{"formula": "CdGeAs2(110)/HoN(100) interface", "xc": "r2SCAN+rVV10", "work of separation [J m⁻²]": 0.74, "shortest interatomic distance across the interface [Å]": 1.92, "interfacial dipole [eV]": 1.29}
{"formula": "Ta3Pt gate on a-HfSiO4", "xc": "DFT (r2SCAN)", "remark": "a learned potential made the glass; this method failed a lab check: effective work function on HfO₂", "effective workfunction Φ_eff [eV]": 4.270}
{"formula": "Hg0.6875Cd0.3125S0.6875Se0.3125/HgMgSe (Hg fraction 0.6875) heterostructure, strained to GaSb (001)", "xc": "HSE06 with spin–orbit coupling", "conduction band offset Ec(Hg0.6875Mg0.3125Se) − Ec(Hg0.6875Cd0.3125S0.6875Se0.3125) [eV]": 0.206, "valence band offset Ev(Hg0.6875Cd0.3125S0.6875Se0.3125) − Ev(Hg0.6875Mg0.3125Se) [eV]": -0.013, "theoretical Eg(Hg0.6875Cd0.3125S0.6875Se0.3125) [eV]": 0.514, "theoretical Eg(Hg0.6875Mg0.3125Se) [eV]": 0.707}
{"formula": "Fm-3m TaC(100) on R-3m Cs2O(0001)", "xc": "r2SCAN+rVV10", "shortest interatomic distance across the interface [Å]": 3.50, "interfacial dipole [eV]": 2.00}
{"formula": "bilayer Ni(OH)2", "xc": "r2SCAN+rVV10", "work of separation [J m⁻²]": 0.632, "interfacial shear stiffness [GPa/nm]": 87.6, "vdW gap between facing atomic planes [Å]": 0.528}
{"formula": "In0.9375Ga0.0625P/In0.5625Ga0.4375As on InP(001)", "xc": "HSE06 with spin–orbit coupling", "conduction band offset Ec(In0.5625Ga0.4375As) − Ec(In0.9375Ga0.0625P) [eV]": -0.331, "valence band offset Ev(In0.9375Ga0.0625P) − Ev(In0.5625Ga0.4375As) [eV]": -0.433, "theoretical Eg(In0.9375Ga0.0625P) [eV]": 1.365, "theoretical Eg(In0.5625Ga0.4375As) [eV]": 0.601}
{"formula": "Mo2N(100) on GeSe(100)", "xc": "r2SCAN+rVV10 with HSE06 band edges", "remark": "this method failed a lab check: a barrier's change between two metals on one substrate", "n-type Schottky barrier height [eV]": 0.41, "p-type Schottky barrier height [eV]": 0.92}
{"formula": "Sr-ended SrHfO3(101)–Zn(0001) interface", "xc": "r2SCAN+rVV10", "remark": "this method failed a lab check: a work of adhesion's change between two substrates", "work of separation [J m⁻²]": 0.94, "Wad (capped at 2γ_metal) [J m⁻²]": 0.94, "contact angle [degrees]": 51}
{"formula": "Fd-3m Lu2Ti2O7(110) on Fm-3m Li2S(110)", "xc": "r2SCAN+rVV10", "work of separation [J m⁻²]": 0.71, "shortest interatomic distance across the interface [Å]": 1.87, "interfacial dipole [eV]": -0.70}
{"formula": "VIr in contact with H-terminated diamond(111)", "xc": "DFT (r2SCAN)", "energy per unit interface area [J m⁻²]": 1.77}
{"formula": "ZnGa2O4(110)/NiAl(110) interface", "xc": "r2SCAN+rVV10", "remark": "an idealized interface; this method failed its lab check", "clamped-ion interfacial 1/C [m²/F]": 0.6, "ΔEOT in the optical (ion-clamped) limit [Å]": 0.2}
{"formula": "Co2B(110)/hexagonal CdSe(10-10) interface", "xc": "r2SCAN+rVV10", "remark": "this method failed a lab check: work of separation", "work of separation [J m⁻²]": 1.99}